First-principles data

Zn-on-Hf substitutional defect near the amorphous HfO$_2$/amorphous In$_3$GaZn$_2$O$_8$ heterointerface, 2.0 Å into the amorphous HfO2 from interface 1, at a site bonded to 8 O; HISS (remark: one site in one model; shallow levels aren't counted; includes a wider rearrangement of the stack); preferred charge state for a Fermi level at the valence band top of amorphous In$_3$GaZn$_2$O$_8$ 2 e; q(E$_F$ = E$_{CBM}$), a-In$_3$GaZn$_2$O$_8$ -2 e